Task: estimate the HSE06 result for calcium gallogermanate in C2.
Answer: formation energy -2.22 eV per atom

Task: estimate the HSE06 result for Li2MnVP2O8 in P21/m.
Answer: calculated band gap 3.77 eV

Q: What does r2SCAN give for the (20-21) surface of CaRh6As4 in P-6m2?
A: The surface energy is 1.24 J/m².

Q: What does r²SCAN, for the best-conducting or the mean polarisation give for Ti5Si4 in P41212 (remark: above a zero of ε1 at 0.88 eV that is too damped to count)?
A: The energy of the lowest plasmon for the best-conducting or the mean polarisation is 18.82 eV.

Task: estimate the strained cells' stresses (r²SCAN) result for GaMg2PN4 in Pmn21.
Answer: longitudinal modulus, as AMSET was given it 291 GPa

Task: estimate the r²SCAN+U result for columbite copper niobate.
Answer: bulk modulus 142 GPa

Q: What does r²SCAN+rVV10 give for Mo2Te3Se in P3m1?
A: The density is 7.44 g/cm³, the energy above competing phases is 21 meV/atom and the cohesive energy is 4.10 eV/atom.

Q: What does linear response in r²SCAN give for CaIrSn in Pnma?
A: The electron-phonon coupling λ is 0.40.

Task: estimate the HSE06 result for Sb4S5 in P21.
Answer: calculated band gap 2.01 eV

Q: What does PBEsol give for the (001) face of CuWTi in P4/nmm?
A: The surface energy is 2.24 J/m².

Task: estimate the r²SCAN+rVV10 result for BiSb3Te6 in R3m.
Answer: free path beyond which half of the heat is carried at 300 K by the Boltzmann equation in r2SCAN 14.7 nm, mean lattice thermal conductivity with one isotope of each element at 300 K by the Boltzmann equation in r2SCAN 1.25 W/(m K) and share of the heat-carrying phonons' scattering that is by four-phonon collisions at 300 K by the Boltzmann equation in r2SCAN 8.8 %

Task: estimate the a photodiode's simulation (drift-diffusion, with HSE06's gap and carriers and r²SCAN+rVV10's spectrum) result for ScCoTe in F-43m.
Answer: bandwidth-efficiency product 0.00 GHz and quantum efficiency at 850 nm 0.00 %